At the LDA level, tetragonal ScNbMoGa in P4mm, #99 shows an electronic DOS in a window of about ±0.2 eV centered on the Fermi energy of 0.687 states/eV per atom and an average vF of 3.092 10⁵ m/s.
According to LMBJ, tetragonal ordered Sn0.25Si0.75 in P-4m2, #115 has a calculated bandgap energy of 0.74 eV.